Computed values

r2SCANh run on FH4Li5 [C2/m, #12] finished: calculated smallest direct gap = 5.497 eV